Computed values

Within DFT (PBE), the H–Si–Si–Br dimer with S inserted into the dimer bond (−2% applied strain) is found to have a strain and crowding energy of 0.53 eV per dimer and an ionisation energy of 5.37 eV.
Within DFT (PBE), the O-bridged dimer structure H$_3$CO–Si(NH)–O–Si–NH$_2$ is found to have a strain and crowding energy of 0.63 eV per dimer and an ionisation energy of 3.66 eV.
H–Si–O–Si(NH)–OCH3 dimers was studied in DFT (PBE), where its strain and crowding energy equals 0.77 eV per dimer and its ionisation energy equals 4.00 eV.
the HO–Si–Si–OH surface dimer was studied in DFT (PBE), where its strain and crowding energy equals 0.06 eV per dimer and its ionisation energy equals 4.28 eV.
Within DFT (PBE), a surface with H$_3$CO–Si(O)–Si–NH$_2$ dimers is found to have a strain and crowding energy of 0.92 eV per dimer and an ionisation energy of 3.75 eV.
the NC–Si–S–Si–F dimer structure strained by −0.5% was studied in DFT (PBE), where its strain and crowding energy equals 0.75 eV per dimer.
Within DFT (PBE), the dimer configuration F-Si(O)-O-Si-H strained by +1% is found to have a strain and crowding energy of 0.52 eV per dimer and an ionisation energy of 5.79 eV.
Within DFT (PBE), the HO–Si(O)–S–Si(O)(O)–NH$_2$ dimer on a +0.5% strained surface is found to have a strain and crowding energy of 1.25 eV per dimer and an ionisation energy of 4.72 eV.
the H$_3$C–Si–Si–OH dimer with one S atom inserted into the dimer bond was studied in DFT (PBE), where its strain and crowding energy equals 0.65 eV per dimer.
the H$_3$CO–Si(μ-O)Si(CH$_2$)–SH dimer unit was studied in DFT (PBE), where its strain and crowding energy equals 1.13 eV per dimer.
the CH$_2$-bridged dimer Cl-Si(O)-CH$_2$-Si-Br (strain = +1%) was studied in DFT (PBE), where its strain and crowding energy equals 1.56 eV per dimer and its ionisation energy equals 5.29 eV.
Within DFT (PBE), H3C–Si(NH)–O–Si–CN dimers at +1.5% strain is found to have a strain and crowding energy of 0.93 eV per dimer and an ionisation energy of 5.64 eV.
Within DFT (PBE), the H$_3$CO-Si(O)(O)-CH$_2$-Si-H dimer structure (ε = +1.5%) is found to have a strain and crowding energy of 0.42 eV per dimer and an ionisation energy of 3.55 eV.
H3CO–Si–Si(O)–H dimers at +2% strain was studied in DFT (PBE), where its strain and crowding energy equals 1.07 eV per dimer and its ionisation energy equals 4.55 eV.
Within DFT (PBE), the −1%-strained H–Si(CH$_2$)–CH$_2$–Si–OH dimer configuration is found to have a strain and crowding energy of 1.85 eV per dimer and an ionisation energy of 4.70 eV.
Within DFT (PBE), NC–Si–NH–Si(NH)–F dimers at −1% strain is found to have a strain and crowding energy of 1.08 eV per dimer and an ionisation energy of 6.51 eV.